Computed values

| Compound | Space group | Theory | Cell volume per atom [Å³ per atom] |
|---|---|---|---|
| KAg3Zn2Cl8 | P21/m | r²SCAN | 26.2 |